Crystal, Symmetry, System, Theory, Remark, Result
Pt₄PdNi₅(110) slab, #123, 7.6-Å-thick slab, HSE06 hybrid DFT, "doubtful: the run may have ended in a false, metastable or unconverged electronic or spin state", work function φ 4.7 eV
ordered GeSe₀.₇₅Te₀.₂₅, #11, "two-dimensional crystal, layer count 2", HSE06 hybrid DFT, -, ionization potential 4.9 eV
Ca₂PF(010) slab, #59, 6.4-Å-thick slab, SevenNet-l3i5 (machine-learned potential), -, specific surface energy 0.7 J/m^2
ordered LiTiPtAl₀.₂₅Ga₀.₇₅, #107, -, TM, -, computed bandgap 0.0 eV
La2Ni2Ga, Cmmm, -, DFT (PBEsol), -, formation energy per atom -0.4 eV atom⁻¹
Sc3Ru2IrAl3, P-62m, "(10-10) surface, 17.6 Å film", N12, -, work function φ 3.1 eV
Cd₃Zn₃S₄Te₂, #156, "antimony-on-tellurium substitution (Sb_Te) (site 2 of 2), substituted fraction x = 1/8", r2SCAN+rVV10, -, ΔE_sub 1.5 eV
BaNb₅O₈, #83, "neutral vacant niobium site (Va_Nb) (4-fold site), 28-atom host supercell, chemical potentials taken from the elemental phases", r2SCAN+D3(BJ)-ATM, doubtful: it includes the strain energy of another functional's geometry, energy of formation 4.4 eV